Computed values

r2SCAN on HSE06 geometries predicts that the V_N-Mg_B complex in BN (space group F-43m) (charge +1, spin 1/2, about C3v symmetry, nucleus: B with 4 N at 1.54 to 1.61 Å, 2.37 Å from the atom with the most spin, mean of 6 alike) has a C_Q(¹¹B) of 0.81 MHz and a net spin within the atom's Voronoi cell of 0.007 electrons. r2SCAN+rVV10 gives a surface Cl atom (bonded to Si of the adsorbate; 2.4 Å above the adsorbate-free surface's top heavy atom) beside reacted trisilylamine (split into ClH8NSi3 (with Cl from the slab, with no bond to the surface) and H (on Ge)) on Si0.5Ge0.5(100)-(2×1), with one Cl on each dimer atom (coverage 0.82 per nm²) (remark: one random arrangement of the alloy; other products may be lower) a distance from surface Cl to the bonded Si atom of the adsorbate of 2.07 angstrom. r2SCAN+rVV10 predicts that the etch step (*O)2Si(OH)2 + H2O(g) → (*O)Si(OH)3 + *OH (H2O breaking the Si-O back bond) on amorphous SiO2 surface with an OH density of 4.1 nm⁻² (Si site with initial Si–O bond lengths of 1.60, 1.63, 1.64 and 1.64 Å, cell area 1.45 nm²) (remark: one patch of a glass that a learned potential made; one site of one small amorphous model; the surface is metastable, as it has a lower form) has a ZPVE correction to ΔE_rxn (product relative to separated reactants) of 0.08 eV. LAK with a full core hole on r2SCAN geometries predicts that an O atom (neighbours Zn at 1.91 Å (which has 4 O), Zn at 1.98 Å (4 O), Zn at 1.98 Å (4 O), Zn at 2.04 Å (4 O)) in amorphous Ga-Zn mixed oxide with a molar Ga-to-Zn ratio of 1:5 (melt-quench model no. 4, without defects, 1 eV smearing, energy calibration from the experimental ZnO peak position) (remark: not checked against measurements; a learned potential made the glass) has an O K-edge XANES peak height (absolute cross section, peak 1 of 3) of 0.86 Mb, an O K-edge XAS peak cross-section (peak 2 of 3) of 0.92 Mb and a photoabsorption cross-section σ at the 3rd of 3 O K-edge peaks of 0.42 Mb. r2SCAN+rVV10 gives an unsupported (101) nanosheet comprising 6 cationic layers of t-Hf0.5Zr0.5O2 (P42/nmc) (hkl referred to a 3.6×3.6×5.2 Å cell, Hf/Zr alternating planes, clean surfaces, 1 Zn substituting Hf and 1 O vacancy per 45 Å², dopants in cation layer 2) (remark: not checked against measurements; the doped film is only metastable) an E_sol (wurtzite ZnO consumed, monoclinic HfO2 released) of 0.502 eV per Zn and a change in E_vac(dopant side) − E_vac(far side) due to doping of -0.91 eV. ωB97M-V/SMD//B3LYP-D4 predicts that the first transition state in the aqueous cleavage of the Si-C bond of Si(OH)F2-CH2SiH3 (a cluster model of SiC or SiCO) by H3PO4 (3 further explicit waters, etchant at 1 mol/L, associative path; at this point: Si-O forms) has a Wiberg bond index of the Si–C bond to the leaving group of 0.78, an IAO charge on the central Si atom of 1.89 e, a net atomic charge of the leaving C from IAO population analysis of -1.13 e and a WBI(Si–O, forming) of 0.25. LAK with a full core hole on r2SCAN geometries gives an O atom (neighbours Ga at 1.85 Å (which has 4 O), Ga at 1.90 Å (5 O), In at 2.13 Å (6 O)) in amorphous In-Ga mixed oxide with a molar In-to-Ga ratio of 1:2 (melt-quench model no. 6, without defects, 1 eV smearing, energy calibration from the experimental ZnO peak position) (remark: not checked against measurements; a learned potential made the glass) an O K-edge XANES peak height (absolute cross section, peak 1 of 3) of 1.40 Mb, an O K-edge XAS peak cross-section (peak 2 of 3) of 0.76 Mb and a photoabsorption cross-section σ at the 3rd of 3 O K-edge peaks of 0.58 Mb. r2SCAN+rVV10 predicts that an anatase TiO2 supercell of 12 formula units with 2 Ti replaced by Bi and 1 O vacancy (stress-free P1 structure, lowest-energy arrangement identified, parent anatase axes, a ≤ b) (remark: this method missed its lab check; the anatase cell is partly reconstructed) has a soft-mode frequency ω_s in the b direction of 295 cm^-1 and a soft-mode fraction of the ionic dielectric tensor component ε_ion,bb of 0.10. r2SCAN on HSE06 geometries gives C on O's site next to La on Hf's site in monoclinic HfO2 (space group P21/c) (charge 0, spin 1/2, on the O site with 4 Hf at a mean 2.20 Å, about C1 symmetry, nucleus: Hf with 6 O at 2.00 to 2.35 Å and 1 C at 2.13 Å, 2.13 Å from the atom with the most spin) a net spin within the atom's Voronoi cell of 0.004 electrons. r2SCAN+rVV10//rev-vdW-DF2 gives the reaction Ru(acac)3* → Ru(CH3C(O)CHC(CH2)O)(acac)2* + H* on Ru(0001) precovered with 5.0 CH3 per nm² (1.59 nm² cell, acac: acetylacetonate) (remark: the same calculation in rev-vdW-DF2 missed its lab check on clean surfaces' barriers; any barrier to entering the layer is left out) a saddle-point energy with respect to the gaseous reactant of -1.44 eV. transition-state theory with Eckart tunneling on ωB97M-V//ωB97X-D3(BJ) gives the reaction of GaH2(CH3) with H2 to form GaH3 and CH4 in the gas phase (remark: this method missed its lab check on rates) a log10 of the per-collision reaction probability at 100 °C in the high-pressure limit of -21.6, a log10 of the per-collision reaction probability at 200 °C in the high-pressure limit of -18.0, a log10 of the per-collision reaction probability at 300 °C in the high-pressure limit of -15.5 and a log10 of the per-collision reaction probability at 400 °C in the high-pressure limit of -13.8. HSE06 predicts that substitutional N on the O site in amorphous In-Ga-O (In:Ga = 1:5) (remark: a learned potential made the glass; not checked against measurements, and a related check on crystals missed; a single hole may be bound too weakly) has a standard deviation of the (+1/0) charge transition level over sites of 0.43 eV, a standard deviation of the (0/-1) charge transition level over sites of 0.43 eV, a standard deviation of ε(+1/0) − E_VBM across sites of 0.39 eV and a standard deviation of ε(0/-1) − E_VBM across sites of 0.41 eV. TASK predicts that the La_Si point defect near the Si4O5N2/Si(001) interface (mixed N/O coordination (1 N, 3 O), 1.5 Å inside a-Si4O5N2 from interface 2) (remark: one site in one model; one charge is only metastable; the same calculation in HSE06 missed its lab check) has a +1/0 trap level above the silicon valence band edge of -0.49 eV. G0W0@ωB97X-D3(BJ)//ωB97X-D3(BJ) predicts that gaseous NOI (name: iodooxonitrogen) has a binding energy of occupied level 1, counted from the highest, with levels of like energy grouped of 9.9 eV, a binding energy of occupied level 2, counted from the highest, with levels of like energy grouped of 9.9 eV, a binding energy of occupied level 3, counted from the highest, with levels of like energy grouped of 9.9 eV, a binding energy of occupied level 4, counted from the highest, with levels of like energy grouped of 17.6 eV, a binding energy of occupied level 5, counted from the highest, with levels of like energy grouped of 18.0 eV and a binding energy of occupied level 6, counted from the highest, with levels of like energy grouped of 18.4 eV. PBEsol predicts that the non-close-packed step running along [11-2] on the (111) surface of NiSi2 (structure fluorite, unreconstructed, terrace termination whole Si-Ni-Si layer, step height one layer, vicinal plane (375), terrace width 9.5 Å, edge termination second in energy ranking in PBEsol at midway chemical potentials, minimum-coordination atom Si (5 neighbours), stoichiometric, Si site with 5 neighbours inside 2.80 Å) has an outward relaxation perpendicular to the vicinal surface relative to the bulk-terminated position of -0.09 angstrom and an average bond length change relative to bulk of -2.6 %. G₀W₀@r2SCAN + r2SCAN relaxation energies predicts that Re_Al in YAl3N4 (space group Cm) (chemically ordered alloy, 2a site, 4 N neighbors, mean bond length 1.96 Å) (remark: spin-orbit coupling matters here, and is left out; less sure for a partly filled d or f shell; an unsure finite-size correction; the host's gap may be too narrow; not converged with the cell's size; not checked against measurements) has a (4+/3+) transition level above the valence band of 0.73 eV.